{"compound": "α-quartz SiO2", "space_group": "P3221", "system": "As incorporated on the Si sublattice (AsSi)", "method": "r2SCAN with HSE06 band edges", "remark": "a charge may not be stable; this method missed its lab check on levels", "E_ZPL (hole capture, initial charge 0) [eV]": 4.24, "relaxation energy E_rel (hole capture, initial charge 0) [eV]": 2.49, "avg. phonon energy (h⁺ capture at q = 0) [meV]": 65, "S (Huang–Rhys, lower bound) for h⁺ capture at q = 0": 38.5, "classical NMP hole-capture barrier (initial charge state 0) [eV]": 0.31, "spectral width of the emission at T = 300 K (h⁺ capture, initial q = 0) [eV]": 1.03}
{"compound": "ferroelectric LiNbO3", "system": "Cr in an interstitial position (Cr_i)", "method": "DD-RSH-CAM", "remark": "a lower state may be missing; a charge may not be stable; the guest may have taken a host atom's site; this method missed its lab check on levels", "zero-phonon transition energy for electron capture by the q = +4 defect [eV]": 4.80, "dFC (electron capture, initial charge state +4) [eV]": 1.18, "average phonon energy for electron capture in charge state +4 [meV]": 80, "lower bound on the Huang–Rhys factor S for electron capture in charge state +4": 14.7, "classical CC-diagram barrier to nonradiative electron trapping by a defect of charge +4 [eV]": 2.78, "PL peak position for radiative electron capture by the +4 charge state [eV]": 3.62}
{"compound": "zinc-blende AlAs", "system": "Na incorporated on the Al sublattice (NaAl)", "method": "r2SCAN with HSE06 band edges + a polaron self-interaction correction", "zero-phonon transition energy for electron capture by the q = -1 defect [eV]": 0.84, "dFC (electron capture, initial charge state -1) [eV]": 0.34, "average phonon energy for electron capture in charge state -1 [meV]": 34, "lower bound on the Huang–Rhys factor S for electron capture in charge state -1": 10.1, "classical CC-diagram barrier to nonradiative electron trapping by a defect of charge -1 [eV]": 0.18, "spectral width of the emission at T = 300 K (e⁻ capture, initial q = -1) [eV]": 0.33}
{"compound": "beta-Ga2O3", "space_group": "C2/m", "system": "Cl in an interstitial position (Cl_i)", "method": "r2SCAN with HSE06 band edges", "remark": "a lower state may be missing", "E_ZPL (hole capture, initial charge -1) [eV]": 2.47, "relaxation energy E_rel (hole capture, initial charge -1) [eV]": 1.28, "avg. phonon energy (h⁺ capture at q = -1) [meV]": 40, "S (Huang–Rhys, lower bound) for h⁺ capture at q = -1": 32.1, "classical NMP hole-capture barrier (initial charge state -1) [eV]": 0.27, "spectral width of the emission at T = 300 K (h⁺ capture, initial q = -1) [eV]": 0.66}